Calculated properties

UCs2O4 (I4/mmm)
functional: r2SCAN
modulus of elasticity in shear: 24 GPa
modulus of elasticity in tension: 62 GPa

VTa3Ti4 (Im-3m), without spin polarization
functional: r2SCAN
formation energy from the elements: 0.17 eV per atom